{"compound": "bare wz-ZnO(10-10) surface", "system": "reaction InMe3 → InMe2* + Me* (dissociative adsorption), cell cross-section 1.34 nm² parallel to the surface", "method": "r2SCAN+rVV10", "length of the newly formed In-O bond in the product [angstrom]": 2.27, "length of the newly formed C-Zn bond in the product [angstrom]": 1.97}